YSc3Pd4 in P4/mmm by r²SCAN → mean Bader atomic volume of yttrium 14.7 Å^3, mean Bader atomic volume of scandium 11.2 Å^3, mean Bader atomic volume of palladium 25.5 Å^3
Rb2Fe2I7 in Cm by r2SCAN+U+rVV10 → mean Bader atomic volume of rubidium 30.6 Å^3, mean Bader atomic volume of iron 16.3 Å^3, mean Bader atomic volume of iodine 53.2 Å^3
CaScMgPt2 in I-4m2 by r²SCAN → mean Bader atomic volume of calcium 14.8 Å^3, mean Bader atomic volume of scandium 11.9 Å^3, mean Bader atomic volume of magnesium 6.4 Å^3, mean Bader atomic volume of platinum 36.9 Å^3
CaIrIn5 in P4/mmm by r²SCAN → mean Bader atomic volume of calcium 14.1 Å^3, mean Bader atomic volume of iridium 25.3 Å^3, mean Bader atomic volume of indium 24.8 Å^3
CsKMgF4 in I4mm by r²SCAN → mean Bader atomic volume of cesium 32.7 Å^3, mean Bader atomic volume of potassium 20.3 Å^3, mean Bader atomic volume of magnesium 4.5 Å^3, mean Bader atomic volume of fluorine 15.3 Å^3
Na2GeS3 in P21/c by r²SCAN → mean Bader atomic volume of sodium 10.2 Å^3, mean Bader atomic volume of germanium 12.8 Å^3, mean Bader atomic volume of sulfur 35.9 Å^3
MgIn2Se4 in P-1 by r2SCAN+rVV10 → mean Bader atomic volume of magnesium 6.5 Å^3, mean Bader atomic volume of indium 19.8 Å^3, mean Bader atomic volume of selenium 36.2 Å^3
PbCdSn2Br8 in P2/m by r2SCAN+rVV10 → mean Bader atomic volume of lead 25.5 Å^3, mean Bader atomic volume of cadmium 17.3 Å^3, mean Bader atomic volume of tin 23.5 Å^3, mean Bader atomic volume of bromine 38.3 Å^3